DFT results

| Formula | Space group | System | Functional | N(E) within ~0.2 eV of EF [states/eV per atom] | Strain energy [meV per atom] | Average in-plane stress (σxx + σyy)/2 (tensile > 0) [GPa] |
|---|---|---|---|---|---|---|
| ReIr5 | Cmmm | +3% biaxial strain in the (001) plane | OFR2 | 0.818 | 48.63 | 17.53 |